Simulation summary

crystal & space group & case & theory & remark & ΔVm along a [Å3] & Vineyard prefactor for migration along a [THz] & magnitude of the imaginary frequency at the saddle point for migration along a [THz] \\
\hline
orthorhombic zirconium monosilicide (ZrSi) & Cmcm, no. 63 & substitutional Si on the Zr sublattice paired with a single Zr vacancy & r2SCAN & not checked against measurements; a lower path may exist & 2.6 & 18 & 3.2 \\